Calculated properties

We ran r²SCAN + T-matrix and Boltzmann transport on a substitutional nitrogen impurity at the oxygen site (N<sub>O</sub>) in bromellite (beryllia) (q = -1, defect density 1×10²⁰ cm⁻³, without phonon-carrier scattering, orientational average) (remark: this method missed its lab check on dopants that give free carriers; the change in the bonds probably reaches beyond the atoms calculated) and found that its lattice thermal conductivity at 300 K (with only the defect's mass change) is 349 W/(m K).
When the gas-phase dissociation WHCl2 → WCl2 + H is calculated with CCSD(T)//ωB97X-D3(BJ) (remark: not checked against measurements; a ground state's spin is unsure), the bond dissociation energy at 0 K is 2.95 eV.
We ran rev-vdW-DF2 on the reaction CH3C(O)2CHC(CH3)O* → acac* + O* on Ni(111) (acac: acetylacetonate) and found that its C-O distance in the transition state (breaking bond) is 1.74 Å, its magnitude of the transition state's imaginary frequency (rigid slab) is 319 cm-1, its net Bader charge on the adsorbate in the transition state is -1.60 e and its zero-point correction to the forward barrier is -0.03 eV.
We ran hybrid DFT (HSE06) on a substitutional aluminum impurity at the silicon site (Al<sub>Si</sub>) in orthorhombic Si<sub>2</sub>N<sub>2</sub>O (disilicon dinitride oxide) (space group Cmc2<sub>1</sub>, No. 36) (charge +1, spin 1, about C1 symmetry, nucleus: N with 2 Si at 1.76 to 1.77 Å and 1 Al at 1.90 Å, with the most spin, mean of 2 alike) and found that its net p spin on the atom (in its PAW sphere) is 0.490 electrons.
When ZrReSi (space group P-62m) (r2SCAN structure) is calculated with DFT (PBEsol), the ballistic conductance per area (across the (0001) plane) is 0.283 ×10¹⁵ S/m², the ballistic conductance per area (across the (10-10) plane) is 0.132 ×10¹⁵ S/m², the ballistic conductance per area (across the (11-20) plane) is 0.138 ×10¹⁵ S/m² and the ballistic conductance per area (across the (10-11) plane) is 0.266 ×10¹⁵ S/m².
We ran DFT (r2SCAN) on an O atom (bonded to 2 In and 1 Ga; 3.05 Å from the defect) at interstitial H (charge -1; as a hydroxyl; nearest metals Ga at 2.4 Å, In at 2.6 Å, In at 2.7 Å, Zn at 3.3 Å and In at 3.6 Å) in a-InGaZnO (In:Ga:Zn = 3:1:2) (remark: not checked against measurements; a learned potential made the glass; it may ionize in a larger cell; metals trap two of the electrons, and in HSE06 such forms are almost never as stable as charge +1; without the cell's charged background, about 0.2 eV higher per unit of positive charge; with the core hole its sign may differ) and found that its initial-state O 1s binding-energy shift (relative to its element's mean in the defect-free film) is 0.07 eV and its initial-state O 1s binding-energy shift (relative to the same atom without the defect) is 0.14 eV.
When an In atom (bonded to 5 O at 2.10 to 2.23 Å) in a-InGaZnO (In:Ga:Zn = 4:1:1) (pristine, quenched model 3) is calculated with HSE06 on r²SCAN geometries (remark: such values missed their lab check, which had only other elements; a learned potential made the glass), the quadrupole coupling C_Q of ¹¹⁵In is 307 MHz.
When the gas-phase dissociative ionization e⁻ + nHexNH2 → CH3CH2CH2CH2CH2CH2⁺ (rearranged) + NH2 + 2 e⁻ (parent molecule: hexylamine) is calculated with CCSD(T)//ωB97X-D3(BJ), the thermochemical threshold energy at 0 K is 10.51 eV.